First-principles data

Q: What does r2SCAN meta-GGA give for Y2TiAlO6 in P4/mmm?
A: The volume is 11 Å3/atom.

Task: estimate the GGA-PBE result for RuCo3Si4 in No. 146.
Answer: DOS within ~0.2 eV of E_F 0.561 states/eV per atom, spin polarisation of the electronic states near the Fermi level -49.01 % and maximum local spin moment 0.292 μB

Q: What does r2SCAN meta-GGA give for In2GaB3Sb6 in No. 156?
A: The DOS within ~0.4 eV of E_F is 0.200 states/eV per atom.

Task: estimate the RPBE result for NiAs-type MnSb (↑↓↑↓ spin stacking of (10-10) planes).
Answer: net magnetization 0.0 μB/atom
In experiments on MnSb (P63/mmc), the saturation moment per atom is 1.75 μB.

Task: estimate the LDA (VWN) result for Li2RhMn in No. 225 (at a pressure of 3 GPa).
Answer: net magnetization 1.1 μB/atom

Q: What does rev-vdW-DF2 give for WSbI in No. 187?
A: The formation enthalpy is 0.5 eV/atom.

Task: estimate the GGA-PBEsol result for Pt2GeSi in No. 31 ((010) plane strained biaxially by +0.5%).
Answer: volume 16 Å3/atom

Task: estimate the SCAN result for ZrSiO4 in No. 51.
Answer: electron band mass 0.93 mₑ